According to HSE06 hybrid DFT, Te on O's site in monoclinic HfO2 (P21/c) (charge +1, spin 1/2, on the O site with 3 Hf at a mean 2.08 Å, about C1 symmetry, nucleus: O with 3 Hf at 2.04 to 2.29 Å, 2.63 Å from the atom with the most spin) (remark: this charge is never the stable one) has a ¹⁷O Fermi contact term of -24.1 MHz, an anisotropic part b of the ¹⁷O hyperfine interaction (A∥ = a_iso + 2b) of -16.6 MHz, an e²qQ/h for ¹⁷O of -0.63 MHz, a quadrupolar asymmetry parameter η_Q of 0.63, a N↑ − N↓ in the atom's Voronoi cell of 0.103 electrons and a N_s↑ − N_s↓ in the atom's PAW sphere of 0.003 electrons.
At the PBEsol on HSE06 geometries level, interstitial Ni in alpha-Al2O3 (R-3c) (charge -1, spin 1/2, about C1 symmetry, nucleus: O with 3 Al at 1.82 to 1.90 Å and 1 Ni at 1.97 Å, 1.97 Å from the atom with the most spin) (remark: this charge is never the stable one) shows a ¹⁷O Fermi contact term of -144 MHz, an anisotropic part b of the ¹⁷O hyperfine interaction (A∥ = a_iso + 2b) of -16.7 MHz, an e²qQ/h for ¹⁷O of 2.35 MHz and a N↑ − N↓ in the atom's Voronoi cell of 0.111 electrons.